With r2SCAN-D4//ωB97X-D3(BJ), we obtain for the gas-phase reaction HF + SiH(NH2)3 → H2 + SiF(NH2)3 (second reactant: a molecular model of a hydride on nitride; surface modeled: silicon nitride) (remark: not checked against measurements) an enthalpy of reaction at 298 K of -164.8 kJ/mol.

Calculations on the gas-phase reaction MoH2Cp2 + B(OH)(OSiH3)2 → MoH(OB(OSiH3)2)Cp2 + H2 (second reactant: a molecular model of boron's hydroxyl; surface modeled: silica) with ωB97M-V//ωB97X-D3(BJ) (remark: not checked against measurements) yield an enthalpy of reaction at 298 K of 5.9 kJ/mol, a ΔG of reaction at 100 °C and 1 bar of 31.1 kJ/mol, a ΔG of reaction at 200 °C and 1 bar of 38.4 kJ/mol, a ΔG of reaction at 300 °C and 1 bar of 45.6 kJ/mol and a ΔG of reaction at 400 °C and 1 bar of 52.6 kJ/mol.

Calculations on the gas-phase reaction GeH3(NHtBu) → GeH2 + tBuNH2 with PBE0-D3(BJ) (remark: not checked against measurements) yield a reaction enthalpy at 298 K of 150.5 kJ/mol and an entropy change of the reaction at 298 K and 1 bar of 156 J/(mol K).

Calculations on the gas-phase reaction Rh(acnac)3 + NH3 → Rh(NH2)(acnac)2 + Hacnac (acnac: 4-methylamino-3-penten-2-onato) with ωB97M-V//PBE0-D3(BJ) (remark: not checked against measurements) yield a reaction enthalpy at 298 K of 157.2 kJ/mol, a Gibbs energy change on reaction at 298 K and 1 bar of 130 kJ/mol, a Gibbs energy change on reaction at 500 K and 1 bar of 112 kJ/mol and a Gibbs energy change on reaction at 700 K and 1 bar of 95 kJ/mol.

Calculations on the gas-phase reaction Si(vinyl)4 → SiH(vinyl)3 + C2H2 with ωB97M(2)//PBE0-D3(BJ) (remark: not checked against measurements) yield a reaction enthalpy at 298 K of 177.7 kJ/mol.

Calculations on the gas-phase reaction AsH2(NHtBu) → AsH + tBuNH2 with ωB97M-V//PBE0-D3(BJ) (remark: not checked against measurements) yield a reaction enthalpy at 298 K of 115.4 kJ/mol, a Gibbs energy change on reaction at 298 K and 1 bar of 70 kJ/mol, a Gibbs energy change on reaction at 500 K and 1 bar of 39 kJ/mol and a Gibbs energy change on reaction at 700 K and 1 bar of 9 kJ/mol.

Calculations on the gas-phase reaction cyclo[C(CH(CH3)2)CH2CH2CH(CH3)CH2CH] → cyclo[C(CHCH3)CH2CH2CH(CH3)CH2CH] + CH3 with PBE0-D3(BJ) yield a reaction enthalpy at 298 K of 296.6 kJ/mol and a Δ_rS(298 K, 1 bar) of 179 J/(mol K).

With r2SCAN-D4//PBE0-D3(BJ), we obtain for the gas-phase reaction cyclo[C(CH3)CH2CH2CH2CH] → cyclo[C(CH3)CHCH2CHCH] + H2 (remark: not checked against measurements) a reaction enthalpy at 298 K of 100.5 kJ/mol.

Calculations on the gas-phase reaction CoCp(CO) + Si(CH3)(OSiH3)3 → Co(Si(OSiH3)3)(CH3)Cp(CO) (second reactant: a molecular model of a methyl; surface modeled: a low-k organosilicate) with PW6B95-D3(BJ)//ωB97X-D3(BJ) (remark: not checked against measurements; a species has a lower, rearranged form; a species is a high-lying singlet, not what would really form) yield an enthalpy of reaction at 298 K of 13.1 kJ/mol.

Calculations on the gas-phase reaction Al(CH3CH(CH2)CH3)Cl2 → AlHCl2 + CH3C(CH2)CH3 with rev-vdW-DF2//PBE0-D3(BJ) (remark: the same calculation in ωB97M-V missed its lab check) yield a reaction enthalpy at 298 K of 102.4 kJ/mol.

With PW6B95-D3(BJ)//ωB97X-D3(BJ), we obtain for the gas-phase oxygen transfer MoO3 + CO → MoO2 + CO2 (remark: the same calculation in ωB97M-V missed its lab check on transition metals' reaction enthalpies) an enthalpy of reaction at 298 K of 14.6 kJ/mol.

With PBE0-D3(BJ)//ωB97X-D3(BJ), we obtain for the abstraction IrF6(g) + SiCl3(g) → IrF5(g) + SiCl3F(g) (remark: the same calculation in ωB97M-V missed its lab check on transition metals' reaction enthalpies; a ground state's spin is unsure; strong spin-orbit coupling is left out) an enthalpy of reaction at 298 K of -290.2 kJ/mol.

Calculations on the abstraction MoO2Cl2(g) + SiH3(g) → MoO2Cl(g) + SiH3Cl(g) with ωB97M-V//ωB97X-D3(BJ) (remark: this method missed its lab check on transition metals' reaction enthalpies) yield an enthalpy of reaction at 298 K of -62.0 kJ/mol, a ΔG of reaction at 100 °C and 1 bar of -68.4 kJ/mol, a ΔG of reaction at 200 °C and 1 bar of -69.9 kJ/mol, a ΔG of reaction at 300 °C and 1 bar of -71.2 kJ/mol and a ΔG of reaction at 400 °C and 1 bar of -72.5 kJ/mol.

With PBE0-D3(BJ)//ωB97X-D3(BJ), we obtain for the reaction of GeCl4 with HI to form GeCl3I and HCl in the gas phase an enthalpy of reaction at 298 K of -11.2 kJ/mol.

With ωB97M-V//PBE0-D3(BJ), we obtain for the gas-phase reaction MgMe2 + H2O → MgMe(OH) + CH4 (remark: not checked against measurements) a reaction enthalpy at 298 K of -136.4 kJ/mol, a Gibbs energy change on reaction at 298 K and 1 bar of -135 kJ/mol, a Gibbs energy change on reaction at 500 K and 1 bar of -134 kJ/mol and a Gibbs energy change on reaction at 700 K and 1 bar of -132 kJ/mol.

Calculations on the silyl-transfer reaction Rh(CH2CHCH2)3 + Si2H6 → Rh(CH2CHCH2)2(SiH3) + SiH3CH2CHCH2 in the gas phase with PBE0-D3(BJ)//ωB97X-D3(BJ) (remark: not checked against measurements) yield an enthalpy of reaction at 298 K of -46.3 kJ/mol.